Formula, Space group, System, Method, Result
KInClBr, P4mm, on the lattice of TlInClBr, GGA-PBEsol, average nearest-neighbor distance 3.251 Å; mean distance between the potassium site and the 14 closest atoms 3.523 Å
TiSnS4, -, "nanosheet, isotropic in-plane strain of +2%", GGA-PBE, average nearest-neighbor distance 2.501 Å; thickness between the outermost atoms 2.840 Å; shortest Sn–X distance (X in the first shell) 2.566 Å; distance from Sn to its farthest first-shell neighbor 2.643 Å